- trigonal Lu₃N₂ (space group P3̄m1): PBEsol volume 16.0 Å³ per atom
- tetragonal AsLa₂O₂SbZn₂ (space group P4mm), (001) plane strained biaxially by +0.8%: r2SCAN volume 20.4 Å³ per atom